Formula  Symmetry  Case  Functional  Vacuum work function [eV]  lab value
WMoGeSi3(110) surface  P4mm  slab thickness = 4.6 Å  PBE  4.45  -
β-Sn-type InSb(100) surface  -  slab thickness = 17.9 Å  revPBE  4.09  InSb (zincblende, F-43m): work function = 4.8 eV (300 K)
Ti3AgS3  P63/mmc  (0001) surface, 8.9 Å film  LDA  4.12  -
InGaP2(11-20) surface  R-3m  slab thickness = 3.8 Å  LDA  5.08  -
C11b WSi2(101) surface  -  slab thickness = 11.9 Å  PBE  5.16  WSi2 (I4/mmm): work function = 4.7 eV (300 K)
CsCl-type LiAg(110) surface  -  slab thickness = 13.4 Å  revPBE  3.18  -
CaCoNiAs2(100) surface  I-4m2  slab thickness = 6.0 Å  PBEsol  4.04  -
FeCoPd  I4mm  (100) surface, 4.2 Å film  AM05  4.01  -